crystal & space group & case & method & remark & result \\
\hline
(-111)-oriented monoclinic ZrO2 with a bare surface & - & band of the symmetric Hf-O stretch of O bonded to Hf and two Zr (mixed with the skeletal bend at Zr bonded to seven O; one mode per cell) at the reacting site after the step HfCl3* → HfCl2* + Cl* (earlier: HfCl4 dissociates at its bond to Cl), supercell cross-section 1.3 nm² & PBEsol & not checked against measurements; the product may have lower forms; rough, from few k-points & I_IR per cell (in-plane, x + y) 130 km/mol \\
diamond-cubic germanium & - & complex formed by substitutional silicon and fluorine at an interstitial site, trigonal C_3v center with net charge -1, cell parameters taken from experiment & RPBE & the cell may be too small; may depend on the cell's size and k-points & Si–F bond length at the defect 1.828 Å \\
HO2⁻ oxidation of the Si-Si bond in SiF3-Si(SiH3)(GeH3)2, a cluster model of SiGe, in water & - & extra explicit H2O: 3, etchant: 1 mol/L, reaction type: multistep oxidation & ωB97M-V/C-PCM//B3LYP-D4 & this method missed its lab check; no saddle was found, so a constrained structure stands in for it & free energy of the Si–O bond-forming transition state TS1 relative to the isolated reactants at 25 °C 25.7 kJ/mol \\
Ag substituted at the Ni position in non-crystalline Ni50Ta50 & - & mean value over the sites sampled & r2SCAN & not checked against measurements; a learned potential made the glass; only 2 sites gave a value; sites were chosen for an easy hop of the host's atom & energy gained on bringing a Ni vacancy from far away to a neighbouring site 0.22 eV; barrier to jump into a neighbouring Ni vacancy 1.43 eV \\
C & Fd-3m & As on C's site next to interstitial C, charge +2, spin 1/2, about Cs symmetry, nucleus: C with 4 C at 1.48 to 1.58 Å, 2.2 Å from the atom with the most spin, mean of 2 alike & HSE06 & - & isotropic ¹³C hyperfine coupling constant 25.6 MHz; dipolar ¹³C hyperfine coupling constant T (A∥ = a_iso + 2T) 2.60 MHz; site spin magnetisation (Voronoi-cell integration) 0.020 electrons; atomic s spin population ρ_s (PAW sphere) 0.004 electrons; p-projected spin magnetization within the atom's PAW sphere 0.010 electrons \\
amorphous oxide of In and Zn in the atomic ratio 2:1 & - & O atom (bonded to 3 In and 1 Zn; 3.31 Å from the defect) at an O vacancy holding one H (charge -1; as H on metal; the missing O was bonded to 4 In; nearest metals In at 1.7 Å, In at 2.4 Å, In at 2.5 Å, In at 2.5 Å and Zn at 2.8 Å) & r2SCAN & such values missed their lab check; a learned potential made the glass; it may ionize in a larger cell; metals trap two of the electrons, and in HSE06 such forms are almost never as stable as charge +1; includes a lasting rearrangement of the glass; the sign means little, as η is near 1 & oxygen-17 quadrupolar coupling C_Q 1.66 MHz; η_Q 0.97 \\
amorphous In-Ga-Zn oxide (In:Ga:Zn = 5:1:6) & - & O atom (bonded to 1 In, 1 Ga and 1 Zn; to 2 In, 1 Ga and 1 Zn without the defect; 3.28 Å from the defect) at an O vacancy with one H 3.3 Å away (charge -1; as H on metal; the missing O was bonded to 2 In and 2 Zn; the metals nearest to the vacant site are In at 1.6 Å, Zn at 1.8 Å, Zn at 2.0 Å, Zn at 2.3 Å and Zn at 3.6 Å) & r2SCAN & such values missed their lab check; a learned potential made the glass; it may ionize in a larger cell; metals trap two of the electrons, and in HSE06 such forms are almost never as stable as charge +1 & oxygen-17 quadrupolar coupling C_Q 4.17 MHz; η_Q 0.21 \\
MoO(OH)Br2* dissociation to MoOBr2* + OH* on Mo5Si3(110)-Si & - & - & rev-vdW-DF2 & this method missed its lab check & activation barrier relative to the adsorbed reactant 0.36 eV \\
gas-phase dissociation La(NH2)(OiPr)2⁺ → La(NH2)(OiPr)⁺ + OiPr & - & - & ωB97M-V//ωB97X-D3(BJ) & not checked against measurements & ΔE_diss(0 K) 2.06 eV \\
N-on-O substitution close to the Al2O3/Al0.25Ga0.75N(0001) heterointerface & - & 0.7 Å inside the amorphous Al2O3 from interface 1, where it meets the Ga face (0001) of Al0.25Ga0.75N, site with bonds to 2 Al and 1 Ga & HSE06 & one site in one model; this method missed its lab check; includes rebonding & mass-weighted displacement ΔQ between charge states +1 and 0 5.6 amu^½ Å \\
ZrO2 (polar orthorhombic, No. 29) doped with Zn and Mo on 6.25% and 6.25% of the cation sites respectively & - & zero stress, single Zr28Zn2Mo2O64 SQS, single domain, axis 1 ∥ long axis, axis 3 ∥ P (fluorite reference) & r2SCAN+rVV10 & not checked against measurements & d33 piezoelectric coefficient -2.7 pm/V; d31 piezoelectric coefficient -7.3 pm/V; d32 piezoelectric coefficient -3.6 pm/V; d15 piezoelectric coefficient -4.6 pm/V; d24 piezoelectric coefficient 10.6 pm/V; effective piezoelectric coefficient d33,f of a clamped film along c -5.61 pm/V \\
reaction SiH4* → SiH3* + H* on Si-terminated tetragonal WSi2(112) precovered with 4.8 CH3 per nm² & - & cell cross-section 1.24 nm^2 & r2SCAN+rVV10//rev-vdW-DF2 & not checked against measurements & ΔE of reaction with adsorbates at infinite separation -0.43 eV \\
monoclinic HfO2 & P21/c & Sc on Hf's site next to interstitial H, charge -1, spin 1/2, about C1 symmetry, nucleus: Sc with 7 O at 2.10 to 2.23 Å and 1 H at 2.38 Å, part of the defect, 4.14 Å from the atom with the most spin & r2SCAN on HSE06 geometries & not checked against measurements; this charge is never the stable one & scandium-45 quadrupole coupling constant (QCC) 5.66 MHz \\
MoSi2 (molybdenum disilicide) & #139 & (001) cleavage with F replacing Si atoms at the fracture plane, C11b-type structure, F coverage 2.44 nm⁻² (1 per 4 in-plane primitive cells), neutral supercell, cut across a 1.33 Å interplanar gap, both faces Si-terminated, F on the post-cleavage relaxed surface & r2SCAN & - & Bader charge on F -0.73 e; d_min(F-Mo) 2.209 Å; F height above the topmost host atom 0.24 Å \\
Ti5Si3 (pentatitanium trisilicide) & #193 & Os_{i} diffusion & RPBE on r2SCAN geometries & not checked against measurements; a lower, disordered structure isn't counted & migration energy along [001] 0.07 eV; barrier to long-range 3D migration 2.70 eV; solution energy at the highest saddle point, relative to bulk Os 1.86 eV \\
gaseous Si(NMe2)2(OH) & - & name: bis(dimethylamido)(hydroxo)silicon & binary-encounter-Bethe (BEB) theory on G0W0 levels//ωB97X-D3(BJ) & not checked against measurements & ⟨σ_ion v⟩ for Maxwellian electrons at kT_e = 2 eV 9.4e-16 m³/s; ⟨σ_ion v⟩ for Maxwellian electrons at kT_e = 3 eV 5.9e-15 m³/s; ⟨σ_ion v⟩ for Maxwellian electrons at kT_e = 5 eV 3.3e-14 m³/s; ⟨σ_ion v⟩ for Maxwellian electrons at kT_e = 10 eV 1.6e-13 m³/s \\